Li substituting for Mg (9-fold site) in Mg4La3Sc [P4/mmm] (12.5% Li) was studied in r²SCAN, where its lattice parameter along the a axis equals 3.850 Å, its length of lattice vector c equals 15.71 Å, its average distance from the impurity site to the 9 nearest atoms equals 3.289 Å and its relative change in volume per atom equals -0.591 %.
Within vdW-DF2, the (110) surface of RhPd8 [I4/mmm] (11.6 Å film) is found to have a mean density of states in a window of roughly ±0.2 eV centred on EF of 2.199 states/eV per atom.
Within r²SCAN, the point defect Ta_Ti (15-fold site) in orthorhombic Pt2 Si3 Ti3 [Cmcm, orthorhombic] (substituted fraction x = 1/18) is found to have a mean density of states in a window of roughly ±0.4 eV centred on EF of 0.533 states/eV per atom.
A 2D sheet of monoclinic Hf2 Se10 Sn3 [C2/m, monoclinic] (2 monolayers) was studied in r2SCAN+D3(BJ), where its energy of cleavage equals 0.3 J m-2.
Within r²SCAN, Pb substituting for Nb in rock-salt NbC [Fm-3m] (1 in 16) is found to have a substitution energy of 7.8 eV.
Within rev-vdW-DF2, a sheet of Sn2PtS6 [R-3] (2 layers) is found to have a CBM depth below vacuum of 5.0 eV.
Within rev-vdW-DF2, the neutral point defect v_Se (next to 2 As) in triclinic As2 Ba1 Se6 Te2 [P-1, triclinic] (33-atom simulation cell, with respect to the elemental phases) (remark: doubtful: it includes the strain energy of another functional's geometry) is found to have a formation energy E_f of 1.1 eV.
Within PBEsol, orthorhombic Ag1 Cu3 Mo2 Pd10 [Amm2, orthorhombic] (remark: doubtful: it relaxed to a cell whose proportions differ from the given one's by over 8%) is found to have a V/N of 14 Å3/atom.
tetragonal Ag1 Cu2 In2 Sn1 [P-4m2, tetragonal] was studied in HSE06, where its V/N equals 20 Å3/atom.
monoclinic Co6 Cu1 [C2/m, monoclinic] was studied in WC, where its mean density of states in a window of roughly ±0.4 eV centred on EF equals 1.083 states/eV per atom, its spin polarization P close to the Fermi level equals -58.65 % and its maximum spin magnetic moment on a single atom equals 1.592 μB.
The point defect P_O in rhombohedral gold(III) oxide chloride [R-3, rhombohedral] (substituted fraction x = 1/12) was studied in r2SCAN+D3(BJ), where its net magnetic moment of the simulation cell (spin only) equals 1 μB and its maximum spin magnetic moment on a single atom equals 0.311 μB.
monoclinic Al2 As1 In1 P2 [Cm, monoclinic] was studied in HSE06, where its V/N equals 23 Å3/atom.